| Compound | Symmetry | Case | Method | Result |
|---|---|---|---|---|
| Ba2CaGa2As4 | C2/m | at 300 K | r2SCAN+rVV10 | median free path (heat carriers) 21 nm; median speed (heat carriers) 2.0 km/s; median lifetime (heat carriers) 10 ps |
| K₃Ho(PO₄)₂ | P2₁/m, No. 11 | temperature: 300 K | r2SCAN meta-GGA | frequency below which heat is carried in 100 nm grains (50%) 56 cm-1; frequency below which heat is carried in 100 nm grains (90%) 194 cm-1 |